{"compound": "NbO(PO₄) (niobium oxyphosphate)", "space_group": "Imm2", "system": "temperature: 600", "method": "Boltzmann equation in r2SCAN", "mean lattice thermal conductivity in r2SCAN at 600 K [W/(m K)]": 4.6, "lattice thermal conductivity in its worst direction at 600 K by the Boltzmann equation in r2SCAN [W/(m K)]": 3.83, "ratio of the best direction's lattice thermal conductivity to the worst's at 600 K by the Boltzmann equation in r2SCAN": 1.34, "mean width of the phonons, as a share of their frequency, at 600 K by the Boltzmann equation in r2SCAN [%]": 3.1, "share of the lattice thermal conductivity that is tunnelling between modes at 600 K by the Boltzmann equation in r2SCAN [%]": 8}
{"compound": "TlBa2PbO6", "space_group": "R-3", "method": "r2SCAN, for the best-conducting or the mean polarisation", "energy of the lowest plasmon for the best-conducting or the mean polarisation [eV]": 23.13}